Compound & Case & Method & Remark & Result \\
\hline
bare Si(100) slab with p(2×2) dimer buckling & surface Si atom (bonded to 3 Si, and to O of the adsorbate; 0.4 Å below the adsorbate-free surface's top heavy atom) beside intact adsorbed Cr(CO)6, surface coverage 0.85 nm⁻² & HSE06 ΔSCF on r²SCAN+rVV10 geometries & its lab check passed, but had no case like this; less sure, as electrons probably drifted into a level that the hole pulls down & Si 2p3/2 BE (vs. E$_{vac}$ of the adsorbate-free surface, one-point calibration to experiment) 105.43 eV; ΔBE(Si 2p3/2) vs. the substrate peak 1.13 eV \\
(101) surface of α-cristobalite SiO$_2$ with NH$_2$ at a coverage of 4.9 nm⁻² & surface Si atom (bonded to 4 O; 2.4 Å below the surface's top heavy atom; one of 4 alike) & PBEsol ΔSCF on r²SCAN+rVV10 geometries & its lab check passed, but had no case like this; one of several forms of this termination; the surface is metastable, as it has a lower form & Si 2p3/2 XPS binding energy on the vacuum scale with single-line experimental calibration 106.89 eV; ΔBE(Si 2p3/2) vs. the substrate peak 0.09 eV \\